VCoSi (Pnma) by r2SCAN -> mass per unit volume 6.41 g/cc, formation energy ΔE<sub>cp</sub> relative to the most competing phases -32 meV per atom, cohesive energy 5.24 eV atom⁻¹